intermetallic Ti4ZrFe5 (space group P4/mmm, No. 123), at p = 6 GPa / r²SCAN+rVV10 / volume 12.8 A^3/atom
ytterbium europium bismuth oxide Yb2Eu2Bi2O (space group I4/mmm, No. 139), +3% (001) biaxial strain / MACE-MPA-0 (machine-learned potential) / volume 29.2 A^3/atom